Simulation summary

compound	space group	case	functional	change in volume [%]
GaAlP2	#156	pressure: 6 GPa	DFT-r2SCAN	-5.729
IrCuAl6	P-6m2	at 6 GPa	DFT-PBE	-4.681
NiAs-type SnCu	-	pressure: 9 GPa	DFT-PBEsol	-7.744
Sc2TaNbN4	#156	pressure: 10 GPa	DFT-PBE	-3.490
SnZn3Te4	#123	pressure: 4 GPa	DFT-r2SCAN	-6.057
CoNiAl2	P4/mmm	at 12 GPa	DFT (LDA)	-5.291
InGaSb2	#156	pressure: 1 GPa	DFT-PBE	-2.365
stannite-type Cu2CdSnSe4	-	pressure: 2 GPa	DFT-r2SCAN	-3.036
PdMoTe4	#164	pressure: 1 GPa	rev-vdW-DF2	-1.968
GeSnS2	#99	pressure: 8 GPa	rev-vdW-DF2	-16.39
In3GaSe3S	P3m1	at 2 GPa	PBE+D3(BJ)	-5.702
CaPbTi2O6	#123	pressure: 4 GPa	DFT-PBEsol	-1.996
InGa2B3N6	#156	pressure: 1.5 GPa	DFT-PBE	-0.734
Mn3FeGe4	#146	pressure: 2 GPa	DFT-PBE	-1.284
BaCaHf2O6	#121	pressure: 4.5 GPa	DFT-PBEsol	-2.656
TiRuIrAl	P4mm	at 6 GPa	DFT-PBEsol	-2.350